DFT results

Compound, Symmetry, System, Method, Remark, Result
Al₃Ni, Pnma, "cleavage along the (001) plane, cementite-type structure, axes c < a < b, cut between atomic planes 1.10 Å apart, with Al outermost on both sides", PBEsol on rescaled r2SCAN geometries, not checked against measurements, "relaxed work of separation W_sep in the 1×1 surface cell (both surfaces combined) 3.03 J/m2; unrelaxed cleavage energy (total for both faces) 3.28 J/m2; peak cohesive stress in unrelaxed cleavage, approximated by the stress at r2SCAN's peak-stress opening 20.5 GPa"
MoP, P6̄m2, "silicon diffusing by the vacancy mechanism, on Mo's site, paired with a vacancy of Mo", optB86b-vdW on r2SCAN geometries, not checked against measurements; a structure wasn't relaxed in its final electronic state, solute–vacancy binding energy (positive = attractive) 0.54 eV
HfZrO4, Pc, "La on Hf's site next to a vacancy of O, polar orthorhombic phase, Hf and Zr in alternate (001) planes, charge +2, spin 1/2, on the O site with 2 Hf and 1 Zr at a mean 2.11 Å, about C1 symmetry, nucleus: Zr with 7 O at 2.03 to 2.28 Å, 2.28 Å from the atom with the most spin", HSE06, the defect's images may have set the spin's place; the isotropic part is numerically unsure by about 3 MHz; the isotropic part lacks core polarization, ⁹¹Zr isotropic hyperfine coupling constant 5.14 MHz
SiC, P6₃mc, "C PKA, 4H polytype, on one of the polytype's inequivalent sites, bonded to 4 Si, 192-atom cell at 0 K, kicked about 3° off [10-10], 59° from pointing at a bonded neighbour, on a line that passes 0.7 Å from the Si atom 3.5 Å ahead, one trajectory after a recoil of 32.6 eV", r2SCAN molecular dynamics, -, kinetic energy of the primary knock-on atom at 270.34 fs 0.12 eV